Simulation summary

Task: estimate the PBE0-D3(BJ)/SMD//B3LYP-D4 result for NH2OH-induced Hf-O bond rupture in the Hf(OH)3-OHf(OH)3 cluster model of HfO2 in aqueous media with the reagent's O as the donor atom (3 further explicit waters, etchant at 1 mol/L, a path on which the metal first binds the new group) (remark: this method missed its lab check; the change with temperature is unreliable; the metal has fewer neighbors than in many solids, so may react far more easily than its film; the metal may hold too few waters; ωB97M-V's barriers on metals are below measured ones; forms with a further bridge, which can be much lower, were left out).
Answer: log10(k_Eyring/s⁻¹) per bond at 80 °C with 1 mol/L etchant 5.9

Task: estimate the ωB97M-V/C-PCM//B3LYP-D4 result for the breaking of the Si-O bond in a cluster model of SiO2, Si(OSiH3)(OH)2-OH, by H3PO4 with H3O⁺ participation in the aqueous phase (3 further explicit waters, etchant at 1 mol/L, its parts already together, associative path) (remark: this method missed its lab check; the change with temperature is unreliable).
Answer: log10 of the Eyring rate constant per bond (s⁻¹) at 80 °C and 1 M preassociated etchant 0.3 and log10 of the Eyring rate constant per bond (s⁻¹) at 160 °C and 1 M preassociated etchant 0.7

Task: estimate the PBE0-D3(BJ)/SMD//B3LYP-D4 result for the aqueous cleavage of the In-N bond of In(OH)2(H2O)-NHIn(OH)2(H2O) (a cluster model of InN) by HF with H3O⁺ (3 further explicit waters, etchant at 1 mol/L, its parts already together, a path on which the metal first binds the new group) (remark: this method missed its lab check; the change with temperature is unreliable; the metal has fewer neighbors than in many solids, so may react far more easily than its film; the metal may hold too few waters; ωB97M-V's barriers on metals are below measured ones; forms with a further bridge, which can be much lower, were left out).
Answer: log10 of the Eyring rate constant per bond (s⁻¹) at 80 °C and 1 M preassociated etchant 2.8

Q: What does ωB97M-V/C-PCM//B3LYP-D4 give for the aqueous cleavage of the Si-O bond of SiH2(GeH3)-OH (a cluster model of SiGe) by HF (3 further explicit waters, etchant at 1 mol/L, associative path) (remark: this method missed its lab check; the change with temperature is unreliable)?
A: The log10(k_Eyring/s⁻¹) per bond at 80 °C with 1 mol/L etchant is 1.4.

Task: estimate the ωB97M-V/C-PCM//B3LYP-D4 result for aqueous-phase Si–Br bond breaking induced by the HF2⁻ ion in Si(SiH3)3–Br (model cluster for halogen-etched silicon) (3 further explicit waters, etchant at 1 mol/L, associative path) (remark: this method missed its lab check; the change with temperature is unreliable; rough, as its top isn't a saddle).
Answer: log10(k_Eyring/s⁻¹) per bond at 80 °C with 1 mol/L etchant 8.4

Q: What does r²SCAN-D4/SMD//B3LYP-D4 give for the aqueous cleavage of the Ti-N bond of Ti(NH2)3-NHTi(NH2)3 (a cluster model of a nitrogen-rich nitride of Ti) by HF2⁻ (3 further explicit waters, etchant at 1 mol/L, a path on which the metal first binds the new group) (remark: this method missed its lab check; the change with temperature is unreliable; rough, as its top isn't a saddle; the metal has fewer neighbors than in many solids, so may react far more easily than its film; the metal may hold too few waters; ωB97M-V's barriers on metals are below measured ones; forms with a further bridge, which can be much lower, were left out)?
A: The log10(k_Eyring/s⁻¹) per bond at 80 °C with 1 mol/L etchant is 7.3.

Task: estimate the LC-ωPBE-D3(BJ)/SMD//B3LYP-D4 result for aqueous F⁻-assisted H2O2 oxidation of the Si-Si bond of SiH2F-SiH3, a cluster model for silicon (3 further explicit waters, etchant at 1 mol/L, its parts already together, multistep oxidation) (remark: this method missed its lab check; the change with temperature is unreliable).
Answer: log10 of the Eyring rate constant per bond (s⁻¹) at 80 °C and 1 M preassociated etchant 0.9

Q: What does PBE0-D3(BJ)/SMD//B3LYP-D4 give for cleavage of the Si–O bond in Si(CH3)(OH)2-OSiH3, a molecular model of low-k organosilicate glass, by the F⁻ ion in water (4 further explicit waters, etchant at 1 mol/L, associative path) (remark: this method missed its lab check; the change with temperature is unreliable)?
A: The log10(k_Eyring/s⁻¹) per bond at 80 °C with 1 mol/L etchant is 1.8.

Task: estimate the LC-ωPBE-D3(BJ)/SMD//B3LYP-D4 result for the aqueous oxidation of the Si-Si bond of SiF3-SiH2SiH3 (a cluster model of silicon) by H2O2 (3 further explicit waters, etchant at 1 mol/L, multistep oxidation) (remark: this method missed its lab check; the change with temperature is unreliable).
Answer: log10(k_Eyring/s⁻¹) per bond at 80 °C with 1 mol/L etchant 0.0